Simulation summary

r2SCAN meta-GGA run on tetragonal Al2CaZn2 (I4/mmm) finished: mean Bader charge on calcium atoms = 1.38 e, mean Bader charge on zinc atoms = -1.35 e, mean Bader charge on aluminum atoms = 0.66 e
r²SCAN+U shifted to the HSE06 gap run on KCoSbF6 (P3) finished: refractive index in the long-wavelength limit = 1.60, high-frequency relative permittivity = 2.56, optical constant n at 589 nm = 1.62, long-wavelength birefringence = 0.082, Δn(589 nm) = 0.090, Abbe value = 42
r²SCAN+U+rVV10 run on monoclinic Cl6CrCsY (C2) finished: electron density-of-states effective mass = 8.0 m₀, effective DOS N_c (T = 300 K) = 5.7e+20 cm^-3, separation between the lowest conduction band and the next one of the same spin = 1.57 eV, energy separation to the opposite-spin conduction band minimum = 1.46 eV, hole DOS effective mass = 14 m₀, effective density of states for holes at T = 300 K = 1.3e+21 cm^-3
r2SCAN meta-GGA run on cubic HfMoZn4 (F-43m) finished: ħω_p (intraband, unscreened) = 2.56 eV, lowest-energy plasmon = 15.98 eV, solar absorptance of an opaque sample = 47 %, visible light transmittance of a 10 nm film = 23 %, absorptive part ε_2 of the interband dielectric function averaged from 800 to 2500 nm = 38